Computed values

According to ωB97M-V//r²SCAN+rVV10 with a CCSD(T) cluster correction, the etch step (*O)3Si(OH) + HCl(g) + H2O(g) → (*O)3SiCl + H2O(g) + H2O(g) (HCl replacing OH, with H2O as the proton's relay) on α-cristobalite SiO2(101) with 4.9 single Si-OH groups per nm² (1.63 nm² surface cell) (remark: r2SCAN+rVV10 missed its lab check on barriers; a higher saddle may lie on the way; the saddle covers only a later part of the step) has an activation energy Ea, referenced to the adsorbed state of 1.16 eV, a TS energy relative to separated reactants of 0.21 eV and an effective activation energy Ea,eff (largest uphill climb from any state to a later one, desorption included) of 1.18 eV.
At the RPBE//r²SCAN+rVV10 level, the reaction Ge2H6(g) + H* → GeH3* + GeH4(g) (exchange with a surface group; the molecule's Ge atom gives one of its own H atoms to the leaving group, and takes the surface's) at a surface Si atom on Si(110) surface covered with adsorbed hydrogen (1.25 nm² surface cell) (remark: not checked against measurements; a lower path may exist) shows an Ea (relative to the adsorbed state) of 1.40 eV, a transition state energy with respect to the isolated reactants of 1.55 eV, a reverse barrier from the adsorbed products of 1.24 eV and a maximum uphill energy along the full pathway through desorption, from any state to any later one of 1.71 eV.